Simulation summary

| Formula | Symmetry | Functional | Largest atomic moment [μB] | Magnetisation [T] | Lead of parallel spins over the best other order [meV per magnetic atom] |
|---|---|---|---|---|---|
| trigonal LaCm<sub>3</sub>O<sub>6</sub> | No. 156 | DFT-r2SCAN | 6.35 | 0.00 | -23 |
| AgMnF3 | R-3c | DFT-r2SCAN | 4.21 | 0.00 | -40 |